DFT results

| compound | system | functional | remark | result |
|---|---|---|---|---|
| formation of cyclo[CCCHCHCH]* and H* from cyclo[CCHCHCHCH]* on the Ti₅Si₃(0001) facet with Si/Ti termination | - | harmonic transition-state theory on RPBE//rev-vdW-DF2 | the program warned about an electronic state | log10(k1/s⁻¹), forward step, T = 200 °C 10.1; log10(k1/s⁻¹), forward step, T = 300 °C 10.6; log10(k1/s⁻¹), forward step, T = 400 °C 10.9; 300 °C reverse rate constant per site at unit coverages, log10(k/s⁻¹) -2.7 |
| oxidation of the Si–Ge bond in Si(OH)₃-GeH₃ (a cluster model of SiGe) by aqueous H₂O₂ in the presence of HF | nonconcerted oxidation, 3 additional explicit H₂O, 1 M preformed etchant complex | ωB97M-V/SMD//B3LYP-D4 | this method missed its lab check; ωB97M-V's barriers for Ge and SiGe are far above those from measured etch rates | gas-phase electronic term ΔE‡_gas of the Gibbs energy of activation at 25 °C 35.2 kJ mol⁻¹; ΔΔG‡_solv (continuum model, 25 °C) 10.0 kJ mol⁻¹; ZPE correction to the activation free energy at 25 °C 0.2 kJ mol⁻¹; thermal enthalpy component of the free energy barrier at 25 °C -3.8 kJ mol⁻¹; -TΔS term in the Gibbs free energy barrier at 25 °C 59.9 kJ mol⁻¹ |